Computed values

LC-ωPBE run on germanium dangling bond backed by three germanium atoms near the interface between nitrided GeO2 and (001) germanium, 0.9 Å into the Ge from interface 2, total charge 0, reaction: Ge• + H2 → Ge-H + H (remark: one path at one site in one model; not checked against measurements) finished: reaction energy from isolated reactants to isolated products = 1.38 eV
HSE06 run on a Ga dangling bond (backed by three As) near the interface of HfO2 on GaAs(110), 1.0 Å into the GaAs from interface 2, the lower (110) face of GaAs against HfO2, total charge 0, reaction: Ga• + HF → Ga-F + H (remark: one path at one site in one model; not checked against measurements) finished: reaction energy from isolated reactants to isolated products = 0.60 eV